According to PBEsol on rescaled r2SCAN geometries, F bound to the Si vacancy in zirconium disilicide (Cmcm) (energetically preferred site on the Si sublattice) (remark: not checked against measurements) has a log₁₀ c_v for 50% F trapping at 100 °C (c_v in vacancies per host atom) of -29.2, a log₁₀ c_v for 50% F trapping at 400 °C (c_v in vacancies per host atom) of -16.6 and a log₁₀ c_v for 50% F trapping at 800 °C (c_v in vacancies per host atom) of -10.7.
According to HSE06 ΔSCF on r2SCAN geometries, a Zn atom (neighbours O at 1.99, 2.01 and 2.07 Å; H at 1.66 Å; nearest metal Zn at 2.88 Å; 1.66 Å from the defect) at interstitial H (charge -1; as H on metal; nearest metals Zn at 1.7 Å, Zn at 1.7 Å, Zn at 2.6 Å, Zn at 2.7 Å and Zn at 3.0 Å) in In-Ga-Zn oxide (amorphous, 2:1:3 metal atomic ratio) (remark: not checked against measurements; a learned potential made the glass; usually not the lowest form at this charge; includes a lasting rearrangement of the glass; without the cell's charged background, about 0.2 eV higher per unit of positive charge) has a Zn 2p core-level shift (CLS) from the mean Zn binding energy in the pristine film of 0.15 eV.
According to LDA on PBEsol geometries, W randomly substituted for Al in nickel monoaluminide (Pm-3m) (c = 11.8/100 per lattice site, or 24% relative to Al sites only) has a N(E_F) of 0.57 states/(eV atom).
At the PBEsol on rescaled r2SCAN geometries level, cleavage through a sheet of interstitial F in the (100) plane of Cu (Fm-3m) (3.92 F per nm² or 1 per 4 primitive cells of the plane, neutral cell, cut between atomic planes 1.79 Å apart) (remark: not checked against measurements) shows a change in rigid work of separation per F atom relative to the pure crystal of -2.57 eV, a rigid-block cohesive strength estimated at the separation of maximum traction in r2SCAN of 15.1 GPa and a relative change in peak traction compared with the pure crystal, estimated at the r2SCAN peak opening of -39.6 %.
According to rev-vdW-DF2, the band of the antisymmetric Si-O stretch of O bonded to Ga and Si (mixed with the Ga-O stretch of O bonded to Ga and Si; one mode per cell) at the reacting site after the step O-H* + O-SiH2(NEt2)* → (O)2SiH2* + HNEt2 (earlier: SiH2(NEt2)2 binds at O-H and loses NEt2 as HNEt2) on a-InGaZnO4 (6.9 OH/nm²) (cell area 1.2 nm²) (remark: not checked against measurements; one small patch, and a learned potential made the glass; the product may have lower forms) has an IR intensity per cell with the field normal to the surface of 0.0 km/mol.
At the r2SCAN ΔSCF on r2SCAN+rVV10 geometries level, a C atom (bonded to O and S, and to O of the surface) of intact adsorbed COS on hydroxylated monoclinic HfO2(-111), with 2.3 terminal OH and 2.3 bridging OH per nm² (coverage 0.76 per nm²) (remark: not checked against measurements; at best metastable, as a reacted form is lower; less sure, as electrons probably drifted into a level that the hole pulls down) shows a binding-energy shift ΔE_b of the C 1s photoemission peak, taking C attached to both O and S in gas-phase COS as zero of -1.57 eV and a final-state term of the C 1s core-level binding energy shift relative to the free COS molecule, C bonded to O and S of -2.12 eV.
According to DFT-HSE06, the (Ga_Si + v_Si) complex in zincblende SiGe (F-43m) (an ordered alloy, charge 0, spin 1/2, about C1 symmetry, nucleus: Ge with 2 Si at 2.43 to 2.45 Å and 1 Ga at 2.56 Å, 3.63 Å from the atom with the most spin) has a net unpaired spin inside the atomic Voronoi polyhedron of 0.047 electrons, a site-projected net spin of s character (PAW sphere) of 0.011 electrons, a local p-channel spin population (PAW-sphere projection) of 0.016 electrons and an atomic d spin population ρ_d (PAW sphere) of 0.003 electrons.
At the r2SCAN+rVV10//rev-vdW-DF2 level, the reaction Ru(acac)2(CO)2(g) + 25/3 O3(g) → Ru(s) + 12 CO2(g) + 7 H2O(g) (acac: acetylacetonate) (remark: this method missed its lab check, putting depositions too far uphill) shows a ΔE_rxn (electronic) of -65.45 eV, a Gibbs free energy of reaction at 200 °C and 1 bar partial pressure of each gas of -71.54 eV, a Gibbs free energy of reaction at 300 °C and 1 bar partial pressure of each gas of -72.86 eV and a Gibbs free energy of reaction at 400 °C and 1 bar partial pressure of each gas of -74.15 eV.
At the PBEsol on HSE06 geometries level, the (Nb_Zr + F_i) complex in monoclinic zirconium dioxide (P2_1/c) (charge -1, spin 1/2, about C1 symmetry, nucleus: F with 3 Zr at 2.19 to 2.40 Å and 4 O at 2.29 to 2.45 Å, part of the defect, 3.31 Å from the atom with the most spin) shows a net unpaired spin inside the atomic Voronoi polyhedron of 0.005 electrons.
At the DFT-r2SCAN level, Y-doped monoclinic HfO2 (P21/c) with Y on 6.25% of cation sites and charge-compensating vacancies on 1.56% of O sites (in-plane cell vectors of the polar phase's (111) plane scaled by +3% biaxial strain, own orientation of lowest energy, one special quasi-random Hf30Y2O63 cell) (remark: not checked against measurements) shows an energy referenced to the polar Pca21 film of -47.0 meV per formula unit.
According to PBEsol (partly with r2SCAN force constants) + T-matrix and Boltzmann transport, the point defect As_Al in w-aluminum nitride (q = -1, S = 1/2, no electron-phonon scattering, defect density 1e20 cm⁻³, orientational average) (remark: the same calculation in r2SCAN missed its lab check on dopants that give free carriers; leaves out scattering by the defect's spin or reorientation; from a small supercell, whose images affect the defect strongly) has a lattice thermal conductivity at 300 K with defect scattering from the mass difference only of 168 W/mK.
According to DFT-PBEsol, Y-doped zinc-blende AlN (25% of cations replaced) (fully relaxed, single Al36Y12N48 SQS) (remark: not checked against measurements) has an E − E_wz of 20.9 meV per formula unit.
According to r2SCAN molecular dynamics, the Mo PKA in molybdenum disulphide (2H stacking, PKA with 6 bonded S, 150-atom cell, 0 K, lattice from r2SCAN+rVV10, launched along [-1 0.52 0.48 0.11] (36° from a bonded neighbour), path 0.9 Å from the Mo atom 3.0 Å in front) has a highest kinetic energy reached by any atom except the primary knock-on atom after a recoil of 32.6 eV of 7.8 eV and a highest kinetic energy reached by any atom except the primary knock-on atom after a recoil of 35.7 eV of 8.6 eV.
According to PBEsol on HSE06 geometries, Mo on In's site in bixbyite In2O3 (Ia-3) (charge +1, spin 1, on the In site with 6 O at a mean 2.19 Å, about C2 symmetry, nucleus: In with 6 O at 2.13 to 2.26 Å, 3.38 Å from the atom with the most spin, mean of 2 alike) (remark: the isotropic part lacks core polarization) has a ¹¹⁵In isotropic hyperfine constant of 161 MHz and a ¹¹⁵In dipolar hyperfine coupling T (A∥ = A_iso + 2T) of 2.37 MHz.
According to rev-vdW-DF2, the band of the symmetric C-H stretch of CH3 bonded to Ir (one mode per cell) at the reacting site after the step GaMe3 → GaMe2* + Me* on Ir(111) with no preadsorbed species (cell area 1.0 nm²) (remark: such values missed their lab check in r2SCAN+rVV10; the product may have lower forms) has an ω_harm of 2914 cm^-1.
At the B3LYP-D4/C-PCM level, the second intermediate in the aqueous oxidation of the Si-H bond of SiF3-H by peracetic acid with HF (3 further explicit waters, etchant at 1 mol/L, its parts already together, multistep oxidation; at this point: adduct) shows an interatomic distance r(Si-H) for the bond to the departing group of 1.492 Å, an interatomic distance between Si and O in the new bond of 1.926 Å and an angle between the newly formed bond and the leaving-group bond of 82 deg.